Within HSE12, InZnSc (space group P31m, no. 157) is found to have a mean density of states in a window of roughly ±0.4 eV centred on E_F of 0.449 states/eV per atom.
Within DFT (PBEsol), a neutral Sc-on-Ag antisite (next to 6 Ag and 8 Sc) in Ag3Sc2 (space group I4/mmm, no. 139) (25-atom host supercell) is found to have a mean density of states in a window of roughly ±0.4 eV centred on E_F of 0.833 states/eV per atom.
Within HSE06 hybrid DFT, In2CuPd3 (110) (space group P4/mmm, no. 123) (slab thickness = 4.6 Å) is found to have a mean density of states in a window of roughly ±0.2 eV centred on E_F of 0.378 states/eV per atom.
Within r2SCAN meta-GGA, a neutral La-on-Au antisite in La2AuGe (space group P21/m) (32-atom cell, from the pure elements) is found to have a formation energy of 1.95 eV.
Ni4La4Ge2AsP (space group Imm2, no. 44) was studied in BEEF-vdW, where its mean density of states in a window of roughly ±0.4 eV centred on E_F equals 0.693 states/eV per atom.
Within r2SCAN meta-GGA, PdTl6 (space group P4/mmm) is found to have a density of 11.32 g cm⁻³, an average nearest-neighbour interatomic distance of 3.035 angstrom and an average bond length from Pd to its 8 closest atoms of 2.905 angstrom.
Al4Ga3P6As (space group R3m, no. 160) was studied in M11, where its calculated max. energy gap near E_F equals 6.153 eV and its calculated occupied-unoccupied gap equals 6.153 eV.
Within DFT (PBEsol), the (010) surface of Mn3Ru2CoAs3 (space group Amm2) (22.0 Å film) is found to have an E_surf of 1.90 J/m^2.
Within HSE06 hybrid DFT, Cd at the In position (site 1 of 3) in In3NAsSb (space group Imm2, no. 44) (site fraction 1/15) is found to have a mean density of states in a window of roughly ±0.4 eV centred on E_F of 0.108 states/eV per atom.
Within PET-OMat-S (machine-learned potential), GaAlHf4N2 (space group P2/m, no. 10) is found to have an energy of mixing ΔE_mix (reference states: Hf2GaN and Hf2AlN, both in space group R-3m) of 5.586 meV per atom.
Co at the Ni position in O1-NiO2 (space group P-3m1, no. 164) (site fraction 1/18) was studied in r²SCAN+D3(BJ), where its net magnetic moment of the simulation cell (spin only) equals 1 μB and its largest on-site spin moment equals 0.844 μB.
Mn at the Si position in tetragonal Pt2Si (site fraction 1/8) was studied in DFT (PBEsol) (remark: doubtful: the cell's symmetry or starting geometry may have kept it from a lower structure), where its mean density of states in a window of roughly ±0.4 eV centred on E_F equals 0.369 states/eV per atom.